DFT results

At the rSCAN level, substitutional C on the N site (CN) in w-aluminum nitride (+0.75% biaxial strain in the (0001) plane, 1/18 doping) shows a largest atomic spin magnetic moment of 0.312 μ_B.

At the GGA-PBE level, InMn₂LiTe₄ (space group No. 121) shows a largest atomic spin magnetic moment of 4.002 μ_B.

According to PBE+D3(BJ), NiClI (space group No. 160) has a largest atomic spin magnetic moment of 1.316 μ_B.

According to GGA-PBE, Rb2MnHgF6 (space group Fm-3m) has a largest atomic spin magnetic moment of 2.817 μ_B.

At the HSEsol level, ilmenite FeTiO₃ shows a largest atomic spin magnetic moment of 3.468 μ_B. In experiments on FeTiO3 (R-3), the ordered moment is 4 μB (for Fe, approximate, neutron diffraction).

At the PBEsol+U level, ZrFe₂PbO₆ (space group No. 146) (remark: not the ground state) shows a largest atomic spin magnetic moment of 4.254 μ_B.

According to r²SCAN0, CdCl2-type nickel(II) chloride has a largest atomic spin magnetic moment of 1.723 μ_B. Experiment gives NiCl2 (R-3m) an ordered moment of 2.11 μB (CdCl2 type, for Ni).

At the r²SCAN+rVV10 level, substitutional Hg on the Ga site (HgGa) in IGZO (InGaZnO₄) (space group No. 160) (1-in-4 replacement) shows a largest atomic spin magnetic moment of 0.241 μ_B.